As measured, AlN (wurtzite, P63mc) has a band gap of 6.02 eV (298 K). With DFT-HSE06, we obtain for hexagonal AlN [P63mc, No. 186] a calculated VBM–CBM gap of 2.74 eV.